NH2/NH-terminated amorphous Si3N4 (4.3 NH2/nm², 4.3 NH/nm²), reaction [C5H7O2]* + MoOF4 → F* + [C5H7O2]MoOF3 at a full inhibitor layer of acetylacetone (enol) (bound by Hacac + NH2* → C5H7O2* + NH3; 3.4 per nm²), less one molecule per cell,, A = 1.16 nm² per cell | r2SCAN+rVV10 (remark: not checked against measurements; its edge-sharing tetrahedra may be unusually reactive; one patch of a glass that a learned potential made; the slab has a lower form) | reaction energy with the products still adsorbed, referenced to the separated reactants -0.52 eV | reaction energy including product desorption, relative to the separated reactants -0.74 eV
amorphous HfO2 with 6.7 F atoms/nm², Mo atom (in ClMoO2; bonded to 2 O and Cl, and to O of the surface) of reacted MoO2Cl2 (split into ClMoO2 (on Hf and O) and Cl (on Hf)), coverage 0.84 × 10¹⁴ cm⁻² | r2SCAN on r2SCAN+rVV10 geometries (remark: one small patch, and a learned potential made the glass; the surface is metastable, as it has a lower form; other products may be lower) | Bader effective charge of molybdenum in the ground state 2.58 e
NiSi2 [Fm-3m], vacancy-mediated Si self-diffusion jump, 2.69 Å hop along (0, 0, 0.5) in fractional coordinates | PBEsol (remark: not checked against measurements; the real crystal may never be dilute in its defects) | migration barrier 1.23 eV
HCl on α-cristobalite SiO2(101) with 4.9 single silanols per nm², molecular adsorbate, areal density 0.61 nm⁻² | HSE06-D3//r2SCAN+rVV10 (remark: the same calculation in r2SCAN+rVV10 missed its lab check) | ΔE_ads (negative means binding) -0.45 eV